hexagonal IrPtCu6 (P-6m2, #187) / MACE-MPA-0 (machine-learned potential) / cell volume per atom: 12.8 A^3/atom
WMoTe4 (P-6m2) / PBE+D3(BJ) / electron effective mass m*: 0.41 mₑ